wurtzite AlN in No. 186, point defect Al_i, charge +3, Cs symmetry, local vibrational mode: the 2nd highest of 2, mostly of atoms other than the defect's Al, in a phonon gap / PBEsol at r2SCAN's lattice (remark: its lab check passed, but had no case like this) / ω_harm: 589 1/cm
interstitial O near the interface of monoclinic HfO2(001) on amorphous SiO2, 5.5 Å into the amorphous SiO2 from interface 1, bonded to 1 O at charge +2, bonded to 2 Si at charge -2, Fermi level at the VBM of monoclinic HfO2, against O2 molecules / HSE06 (remark: one site in one model; includes a wider rearrangement of the stack; its depth differs with its charge; not checked against measurements) / E_f (q = -1): 4.59 eV
Ta(NMe2)5 adsorbed on chlorinated monoclinic HfO2(-111), with 2.3 terminal Cl and 6.9 bridging Cl per nm², 0.76 intact molecules per nm² / RPBE-D3//r2SCAN+rVV10 (remark: not checked against measurements) / electronic adsorption energy ΔE_ads, exothermic negative: -0.73 eV
amorphous In-Ga-O with In:Ga = 1:5, In atom (neighbours O at 2.14, 2.16, 2.18, 2.18, 2.21 and 2.37 Å; nearest metal Ga at 2.97 Å; 3.99 Å from the defect) at an O vacancy (charge +2; the missing O was bonded to 3 Ga; nearest metals Ga at 1.4 Å, Ga at 2.2 Å, Ga at 2.4 Å, Ga at 3.4 Å and Ga at 3.5 Å) / r2SCAN (remark: not checked against measurements; a learned potential made the glass; the structure isn't a minimum in HSE06; includes a lasting rearrangement of the glass; without the cell's charged background, about 0.2 eV higher per unit of positive charge; with the core hole its sign may differ) / initial-state ΔBE(In 1s) vs. the In mean in the defect-free film: 0.18 eV / initial-state contribution to the In 1s binding energy shift, referenced to the same atom with no defect present: 0.84 eV
HfZrO4 in No. 7, (Al_Hf + Ta_Hf) complex, polar orthorhombic phase, Hf and Zr in alternate (001) planes, charge +1, spin 1/2, about C1 symmetry, nucleus: Hf with 7 O at 2.02 to 2.47 Å, 2.47 Å from the atom with the most spin / r2SCAN on HSE06 geometries (remark: the isotropic part lacks core polarization) / ¹⁷⁷Hf isotropic hyperfine parameter a_iso: -9.47 MHz / ¹⁷⁷Hf anisotropic hyperfine parameter b (A∥ = a + 2b): 0.30 MHz
anatase TiO2 (I41/amd) with Ta at 1.56% of the Ti positions and a dopant density of 4.6 × 10²⁰ /cm³, periodic arrangement of neutral dopant atoms, cell size and shape as in the undoped r2SCAN bulk / r2SCAN (remark: not checked against measurements) / Δ_SOC(EF − EC) for the undoped host with rigid bands at the same electron concentration n: 0.000 eV
Zn_2 cluster on a 1T-HfS2 monolayer, before reaction with the surface / r2SCAN+rVV10 (remark: this method missed its lab check) / heaped or upright minus flat-lying energy difference: -0.05 eV
amorphous Ga-Zn-O with Ga:Zn = 1:2, O atom (of a hydroxyl; neighbours Ga at 1.92 Å (which has 4 O), Zn at 2.12 Å (4 O), Zn at 2.34 Å (5 O); H at 0.974 Å; 0.97 Å from the defect) at interstitial H (charge -1; as a hydroxyl; nearest metals Zn at 2.5 Å, Ga at 2.5 Å, Zn at 2.6 Å, Zn at 2.7 Å and Zn at 3.0 Å) / LAK on r2SCAN geometries (remark: such values missed their lab check; a learned potential made the glass; metals trap two of the electrons, and in HSE06 such forms are almost never as stable as charge +1; includes a lasting rearrangement of the glass) / ¹⁷O NMR quadrupolar coupling parameter C_Q: -6.42 MHz / EFG tensor asymmetry: 0.47
NbAs in No. 109, suspended (100)-oriented film, 0.69 nm in thickness,, 4 atomic layers thick, top surface covered by an ordered fluorine overlayer at 2.4 atoms nm⁻² / RPBE on rescaled r2SCAN geometries (remark: not checked against measurements) / E_ads per F atom (vs. ½ F2, negative = exothermic, ZPE excluded): -4.61 eV
amorphous In-Ga-O with In:Ga = 1:2, O atom (bonded to 3 In at 2.04 to 2.16 Å), pristine structure from quench run 4 / r2SCAN (remark: such values missed their lab check; a learned potential made the glass) / ¹⁷O NMR quadrupolar coupling parameter C_Q: 5.00 MHz / EFG tensor asymmetry: 0.77
α-quartz SiO2 in No. 154, (Hf_Si + Zr_Si) complex, charge +1, spin 1/2, about C1 symmetry, nucleus: Si with 4 O at 1.60 to 1.62 Å, 3.28 Å from the atom with the most spin / HSE06 (remark: the isotropic part lacks core polarization) / ²⁹Si principal hyperfine coupling constant (smallest in magnitude): 0.61 MHz / median-magnitude eigenvalue of A(²⁹Si): 1.83 MHz / ²⁹Si principal hyperfine coupling constant of largest magnitude: 1.98 MHz
a-HfO2/1L-WSe2 heterostructure, O atom (bonded to 2 Hf at 1.96 to 2.00 Å with an angle of 107°; 3.9 Å from the defect's centre; 0.8 Å into the amorphous HfO2 from the interface) at a Se vacancy with added 2 H (charge 0; 2.0 Å into the monolayer WSe2 from the interface) in a stack / HSE06 ΔSCF on HSE06+D3(BJ) geometries (remark: atoms' shifts narrowly missed their lab check; one small model of the interface) / O 1s core-level shift with respect to the mean binding energy in the interior of a-HfO2 without the defect: -0.66 eV